Task: estimate the MS-PBEl result for Pt4Te (P-421c).
Answer: E_form 0.06 eV per atom

Q: What does DFT-HSE06 give for orthorhombic Rh6PdPt (Cmmm)?
A: The E_form is 0.04 eV per atom.

Q: What does PET-OMat-S (machine-learned potential) give for monoclinic NiIrGe2 (P21/m)?
A: The E_form is -0.18 eV per atom.

Task: estimate the SevenNet-0 (machine-learned potential) result for triclinic Ag5Al4 (P-1).
Answer: E_form -0.07 eV per atom

Q: What does PET-MAD-S 1.6 (machine-learned potential) give for orthorhombic Sc3InS6 (Cmc21)?
A: The E_form is -1.77 eV per atom.

Task: estimate the rVV10 result for trigonal ordered HfSe1.75Te0.25 (P3m1).
Answer: E_form -1.21 eV per atom

Task: estimate the DFT-PBEsol result for Sc2Cu2Al (Immm).
Answer: E_form -0.36 eV per atom

Q: What does AM05 give for Zr2TlN MAX phase (remark: doubtful: it includes the strain energy of another functional's geometry)?
A: The E_form is -1.19 eV per atom.

Q: What does MACE-MPA-0 (machine-learned potential) give for In2B6N5P3 (P3m1)?
A: The E_form is -0.05 eV per atom.

Task: estimate the TPSS result for monoclinic ZrPd2PtSi4 (Pm) (remark: doubtful: it includes the strain energy of another functional's geometry).
Answer: E_form -0.53 eV per atom

Task: estimate the DFT-PBEsol result for tetragonal Ti3Ru2Ir (I4/mmm) (I4/mmm order with 67% unlike pairs).
Answer: E_form -0.79 eV per atom

Task: estimate the SCAN result for tetragonal Al5MoRh4 (P4/mmm) (remark: doubtful: it includes the strain energy of another functional's geometry).
Answer: E_form -1.06 eV per atom

Q: What does SCAN give for Sc4PdNi3 (R-3m) (remark: doubtful: it includes the strain energy of another functional's geometry)?
A: The E_form is -0.64 eV per atom.

Task: estimate the SevenNet-0 (machine-learned potential) result for orthorhombic RhNiCu2Al4 (Imm2) (remark: doubtful: it relaxed to a cell whose proportions differ from the given one's by over 8%).
Answer: E_form -0.57 eV per atom

Q: What does DFT-PBEsol give for orthorhombic Cd4ZnS4Te (Imm2)?
A: The E_form is -0.57 eV per atom.

Task: estimate the PET-OMAD-S (machine-learned potential) result for monoclinic Au4Ag2In3 (C2/m).
Answer: E_form -0.12 eV per atom

Q: What does AM05 give for V4AuAlC2 (P-6m2) (remark: doubtful: it includes the strain energy of another functional's geometry)?
A: The E_form is -0.52 eV per atom.

Q: What does vdW-DF-C09 give for rhombohedral Ge4TeF6 (R3) (remark: doubtful: it includes the strain energy of another functional's geometry)?
A: The E_form is -1.65 eV per atom.

Q: What does rev-vdW-DF2 give for cubic TiTaMo4 (F-43m) (remark: doubtful: it includes the strain energy of another functional's geometry)?
A: The E_form is 0.02 eV per atom.

Task: estimate the rev-vdW-DF2 result for trigonal ordered Ta0.25Nb1.75N (P3m1) (remark: doubtful: it includes the strain energy of another functional's geometry).
Answer: E_form -0.98 eV per atom

Task: estimate the rev-vdW-DF2 result for rhombohedral YZnPTe (R-3m).
Answer: E_form -0.89 eV per atom

Task: estimate the DFT-PBEsol result for IrPtRh4Ni2Al8 (Imm2).
Answer: E_form -0.90 eV per atom

Task: estimate the DFT-PBEsol result for monoclinic Ba5SnS6 (C2/m).
Answer: E_form -1.85 eV per atom

Q: What does SCAN+rVV10 give for orthorhombic PtTeSe (Pmn21)?
A: The E_form is -0.30 eV per atom.